rock salt magnesia, Sc dopant on a Mg site paired with a Sc dopant on a Mg site, charge +1, spin 1/2, about D2h symmetry, nucleus: O with 4 Mg at 2.06 to 2.16 Å and 2 Sc at 2.15 to 2.16 Å, 2.15 Å from the atom with the most spin, mean of 2 alike by r2SCAN on HSE06 geometries (remark: the sign means little, as η is near 1) → quadrupole coupling eQVzz/h of ¹⁷O -1.03 MHz
bixbyite indium sesquioxide, Sn dopant on an In site paired with a N dopant on an O site, charge +1, spin 1/2, on the In site with 6 O at a mean 2.18 Å, about C1 symmetry, nucleus: Sn with 5 O at 2.07 to 2.11 Å and 1 N at 2.12 Å, part of the defect, 2.12 Å from the atom with the most spin by PBEsol on HSE06 geometries → net spin on the atom (in its Voronoi cell) -0.005 electrons
hexagonal boron nitride, H interstitial paired with an O dopant on a N site, at the measured lattice, charge +1, spin 1/2, about Cs symmetry, nucleus: B with 3 N at 1.44 to 1.46 Å, 2.98 Å from the atom with the most spin, mean of 2 alike by PBEsol on HSE06 geometries → isotropic ¹¹B hyperfine coupling a -3.75 MHz, axial ¹¹B hyperfine coupling b (A∥ = a + 2b) 0.77 MHz, quadrupole coupling eQVzz/h of ¹¹B 3.36 MHz, net spin on the atom (in its Voronoi cell) 0.006 electrons
Ga2O3 with an amorphous structure, Ga atom (bonded to 4 O; 3.69 Å from the defect) at interstitial H (charge +1; as a hydroxyl; nearest metals Ga at 2.5 Å, Ga at 2.5 Å, Ga at 2.8 Å, Ga at 2.9 Å and Ga at 3.2 Å) by DFT (r2SCAN) (remark: not checked against measurements; a learned potential made the glass; includes a lasting rearrangement of the glass; without the cell's charged background, about 0.2 eV higher per unit of positive charge; with the core hole its sign may differ) → initial-state Ga 1s binding-energy shift (relative to its element's mean in the defect-free film) 0.27 eV, initial-state Ga 1s binding-energy shift (relative to the same atom without the defect) 0.02 eV
the reaction Mo((CH3)3CN)2(N(CH3)2)2(g) + 2 SiH3N(CH3)2(g) → MoSi2(s) + 2 CH3C(CH2)CH3(g) + 2 CH3NCH2(g) + 4 HCN(g) + 9 H2(g) by r2SCAN+rVV10//rev-vdW-DF2 (remark: this method missed its lab check, putting depositions too far uphill) → electronic reaction energy 11.18 eV, reaction free energy with each gas at 1 bar (200 °C) 0.17 eV, reaction free energy with each gas at 1 bar (300 °C) -1.72 eV, reaction free energy with each gas at 1 bar (400 °C) -3.63 eV
InGaZnO4 with an amorphous structure, O atom (bonded to 1 In, 1 Ga and 2 Zn; 2.96 Å from the defect) at an O vacancy holding one H (charge -1; as H on metal; the missing O was bonded to 1 In and 2 Ga; nearest metals Ga at 1.7 Å, Ga at 1.8 Å, In at 2.4 Å, Zn at 2.8 Å and Zn at 3.2 Å) by LAK on r2SCAN geometries (remark: such values missed their lab check; a learned potential made the glass; metals trap two of the electrons, and in HSE06 such forms are almost never as stable as charge +1) → quadrupole coupling C_Q of ¹⁷O -1.88 MHz
pristine (100) facet of Cu, ordered monolayer of the alcohol C12H26O (R-OH → RO* + ½ H2, R = dodecyl), coverage 3.94 molecules nm⁻², 1 per surface cell by optB88-vdW on rev-vdW-DF2 geometries (remark: not checked against measurements) → reaction energy per molecule (from the uncoated surface and the gas, negative if favourable) -1.78 eV
Si dangling bond back-bonded to three O atoms near the interface of SiO2 on Si0.75Ge0.25(110) strained to Si, 4.3 Å into the amorphous SiO2 from interface 2, total charge 0, reaction: Si• + HCl → Si-Cl + H by HISS + transition-state theory with a kT/h prefactor (remark: one path at one site in one model; an end point may not be fully relaxed; a higher saddle may be missing; not checked against measurements) → log10 of the zero-point-corrected forward rate per second (at 125 °C) 1.1, log10 of the zero-point-corrected forward rate per second (at 400 °C) 6.1, log10 of the zero-point-corrected reverse rate per second (at 125 °C) -13.0, log10 of the zero-point-corrected reverse rate per second (at 400 °C) -2.2
F⁻-induced Si–Sn bond scission in the SiGeSn model cluster SiH2(OH)-SnH3 in water, associative attack at 1 molar etchant, with 3 more water molecules included explicitly by PBE0-D3(BJ)/SMD//B3LYP-D4 (remark: this method missed its lab check) → Gibbs energy of the reactant complex relative to the separated reactants (25 °C) 19.5 kJ/mol, Gibbs energy of the first intermediate relative to the separated reactants (adduct, 25 °C) 32.7 kJ/mol, Gibbs energy of the second intermediate relative to the separated reactants (with the bond broken and a new group on the center, 25 °C) -10.1 kJ/mol, Gibbs energy of the third transition state relative to the separated reactants (H transfer, 25 °C) 18.7 kJ/mol, Gibbs energy of the product complex relative to the separated reactants (25 °C) -34.7 kJ/mol
gaseous SnH3(NiPr2), name: (diisopropylamido)trihydridotin by binary-encounter-Bethe (BEB) theory on G0W0 levels//ωB97X-D3(BJ) (remark: not checked against measurements) → total electron-impact ionization cross section at 8 eV 0.0161 Å², total electron-impact ionization cross section at 10 eV 0.393 Å², total electron-impact ionization cross section at 12 eV 1.01 Å², total electron-impact ionization cross section at 15 eV 3.81 Å², total electron-impact ionization cross section at 20 eV 9.81 Å², total electron-impact ionization cross section at 30 eV 18.2 Å²
the aqueous cleavage of the W-O bond of WO2(OH)-OWO2OH (a cluster model of WO3) by acid hydrolysis with H3O⁺, 2 further explicit waters, etchant at 1 mol/L, hydrolysis by r2SCAN-D4/SMD//B3LYP-D4 (remark: this method missed its lab check; rough, as its top isn't a saddle; the metal has fewer neighbors than in many solids, so may react far more easily than its film; the metal may hold too few waters; ωB97M-V's barriers on metals are below measured ones; forms with a further bridge, which can be much lower, were left out) → Gibbs energy barrier at 25 °C (largest rise from the reactants or any minimum reached first) 31.3 kJ/mol, log10 of the Eyring rate per bond in s⁻¹ (25 °C, 1 mol/L of etchant) 7.3
a single Y adatom on Mo(110) by r2SCAN+rVV10 → distance to the nearest Mo atom (at its lowest site) 2.84 Å, height above the clean surface's outermost atom (at its lowest site) 2.33 Å, Bader charge (at its lowest site) 1.22 e, magnitude of its Hirshfeld spin moment (at its lowest site) 0.00 μB
clean Si(111)-2×2 with adatoms, band of the Si-Si stretch of SiH2 bonded to two Si (mixed with the Si-Si stretch of SiH3 bonded to Si; one mode per cell) at the reacting site after the step Si2H6(g) → Si2H5* + H* (at an adatom and the nearest rest atom (bare Si and bare Si)), 1.5 nm² cell by DFT (PBEsol) (remark: the product may have lower forms) → mean length of the stretching bonds 2.346 Å
gas-phase protolysis TaH3Cp2 + HCOOH → TaH3(HCOO)Cp + CpH by ωB97M-V//ωB97X-D3(BJ) (remark: this method missed its lab check on transition metals' reaction enthalpies) → reaction enthalpy at 298 K 78.6 kJ/mol, Gibbs energy of reaction at 100 °C and 1 bar 66.3 kJ/mol, Gibbs energy of reaction at 200 °C and 1 bar 63.2 kJ/mol, Gibbs energy of reaction at 300 °C and 1 bar 60.0 kJ/mol, Gibbs energy of reaction at 400 °C and 1 bar 56.8 kJ/mol
amorphous HfO2 on an amorphous InGaZn4O7 substrate, Hf on Zn's site with added H (charge +3; 3.5 Å into the amorphous InGaZn4O7 from the interface; nearest its centre are H at 1.5 Å, Hf at 1.5 Å and O at 1.9 Å) in a stack by PBEsol on HSE06 geometries (remark: atoms' shifts narrowly missed their lab check; one small model of the interface; includes a wider rearrangement of the stack) → initial-state O 1s binding-energy shift caused by the defect (one atom 1.9 Å from the defect's centre) 0.40 eV, initial-state O 1s binding-energy shift caused by the defect (one atom 2.0 Å from the defect's centre) 0.60 eV, initial-state O 1s binding-energy shift caused by the defect (one atom 2.2 Å from the defect's centre) 0.17 eV, initial-state O 1s binding-energy shift caused by the defect (one atom 2.3 Å from the defect's centre) 0.44 eV, initial-state O 1s binding-energy shift caused by the defect (one atom 2.4 Å from the defect's centre, the lower in value of 2 sorts there) -0.04 eV, initial-state O 1s binding-energy shift caused by the defect (one atom 2.4 Å from the defect's centre, the higher in value of 2 sorts there) 0.03 eV
polar orthorhombic Hf0.5Zr0.5O2(111) thin film (space group Pca2_1) with platinum (111) top and bottom electrodes shorted together, 6 cation planes thick, ordered alloy, fcc Pt strained to fit the film, abrupt single-domain model, polarization counted from cubic fluorite, with 1/2 N added for each outermost cation at its top interface, polarized toward the top interface, at the interface that the polarization points toward by r2SCAN+rVV10 (remark: not checked against measurements; an electrode reconstructed) → areal density of N-N bonds 2.2 per nm², shortest length of N-N bonds 1.21 Å, mean length of N-N bonds 1.21 Å
diffusion of the pair of substitutional Ta and a vacancy on Al sites along the Σ3 (112)[1-10] symmetric tilt grain boundary in L12 Al3Sc by DFT (PBEsol) (remark: not checked against measurements) → segregation energy from the same defect in bulk Al3Sc (negative if bound) -1.48 eV
Mo5Si3 deposition via 5 Mo(CO)6(g) + 6 SiH3Cl(g) → Mo5Si3(s) + 3 SiCl2(g) + 30 CO(g) + 9 H2(g) by rev-vdW-DF2 (remark: this method missed its lab check, putting depositions too far uphill) → electronic reaction energy 25.67 eV, reaction free energy with each gas at 1 bar (200 °C) 3.25 eV, reaction free energy with each gas at 1 bar (300 °C) -0.99 eV, reaction free energy with each gas at 1 bar (400 °C) -5.19 eV
reaction SiCl2F* → SiCl2* + F* on Si-terminated ZrSi2(021) (axes c < a < b) by r2SCAN+rVV10//rev-vdW-DF2 (remark: the same calculation in rev-vdW-DF2 missed its lab check) → activation barrier from the adsorbed reactant 1.09 eV
the reaction SiH3CH3* → SiH2CH3* + H* on Co/Si-terminated CoSi(100) precovered with 4.3 PF3 per nm², 1.17 nm² cell by optB88-vdW//rev-vdW-DF2 (remark: the same calculation in rev-vdW-DF2 missed its lab check on clean surfaces' barriers) → activation barrier from the adsorbed reactant 0.27 eV, reverse activation barrier from the separately adsorbed products 0.09 eV, energy of the transition state relative to the gas-phase reactant -0.89 eV, energy of the transition state less that on the clean surface, both relative to the gas -0.01 eV
bare wurtzite ZnO(10-10), F atom (in F4W; bonded to W, and to Zn of the surface) of the adsorbed product of the step WF5* → WF4* + F* (earlier: WF6 dissociates at its bond to F), coverage 0.75 per nm² by PBEsol ΔSCF on r2SCAN+rVV10 geometries (remark: not checked against measurements; the product may have lower forms; less sure, as electrons probably drifted into a level that the hole pulls down) → core-level F 1s binding-energy shift (relative to F bonded to W in gaseous WF6) -3.22 eV
In-Ga-O in the amorphous phase (In:Ga at. ratio 2:1), nearest metal to an H on metal at an O vacancy holding one H (charge -1; with two electrons trapped on metals) by LAK on r2SCAN geometries (remark: such values missed their lab check, which had only other elements; a learned potential made the glass; most sites may ionize in a larger cell; some sites include a lasting rearrangement of the glass; most sites are probably less stable than at charge +1) → size of the quadrupole coupling C_Q of ¹¹⁵In (mean over 8 sites where that is In) 235 MHz, size of the quadrupole coupling C_Q of ¹¹⁵In (lowest of 8 sites where that is In) 79 MHz, size of the quadrupole coupling C_Q of ¹¹⁵In (highest of 8 sites where that is In) 434 MHz, scatter (1σ) of the size of the quadrupole coupling C_Q of ¹¹⁵In (over 8 sites where that is In) 100 MHz
titanium monosilicide [Pnma, No. 62], Ag diffusion via vacancies, substituting for Si, with an Si vacancy partner, cell setting b < c < a by optB86b-vdW on r2SCAN geometries (remark: not checked against measurements) → solute-vacancy binding energy (positive if they attract) 0.05 eV
SiH4* → SiH3* + H* on Rh(111) with 2.5 nm⁻² of preadsorbed N,N'-dimethylacetamidinate, 1.57 nm² cell, Me-amd: N,N'-dimethylacetamidinate by harmonic transition-state theory on rev-vdW-DF2 (remark: this method missed its lab check on clean surfaces' barriers; the path may rise further; only an estimate, as no saddle converged) → log10 of the reaction probability per collision from the gas (300 °C, if the layer doesn't block it) -1.9